First-principles data

Compound, Symmetry, System, Theory, Result
Ta3NbS8, Immm, -, HISS, density of states within about 0.4 eV of the Fermi energy 0.373 states/eV per atom
HgZn2Te3, C2, "Ag_Hg center, 1-in-4 replacement", DFT-r2SCAN, lattice constant a 7.765 Å; b-axis length 4.270 Å; cell parameter along the c axis 9.957 Å; avg. dopant–NN distance (2 neighbors) 2.720 Å; volume change per atom -2.136 %
Au7In6Sb2 (0001) surface, P-3m1, film thickness 18.7 Å, DFT-r2SCAN, nearest-neighbor distance averaged over all atoms 2.808 Å; slab thickness d between the centres of the outermost atoms 16.97 Å; shortest interatomic distance 2.761 Å
Mg2PdNi, P4/mmm, "Al_Mg center, 1-in-16 replacement", DFT-r2SCAN, density of states within about 0.4 eV of the Fermi energy 0.375 states/eV per atom